Calculated properties

Within r2SCAN + spin-orbit coupling, LaRh2P2 (P4/nmm) (r²SCAN geometry) is found to have a specific Sharvin conductance, (001) plane of 0.257 ×10¹⁵ S/m², a specific Sharvin conductance, (100) plane of 0.449 ×10¹⁵ S/m², a specific Sharvin conductance, (110) plane of 0.435 ×10¹⁵ S/m², a specific Sharvin conductance, (101) plane of 0.427 ×10¹⁵ S/m² and a specific Sharvin conductance, (111) plane of 0.421 ×10¹⁵ S/m². the gas-phase reaction Hf(NMe2)3(O2CH) → HfH(NMe2)3 + CO2 was studied in transition-state theory on r2SCAN-D4//PBE0-D3(BJ) (remark: not checked against measurements; the saddle lies below the separated products), where its log10 of the high-pressure-limit rate constant in s⁻¹ at 200 °C equals -6.0, its log10 of the high-pressure-limit rate constant in s⁻¹ at 300 °C equals -2.6 and its log10 of the high-pressure-limit rate constant in s⁻¹ at 400 °C equals -0.2.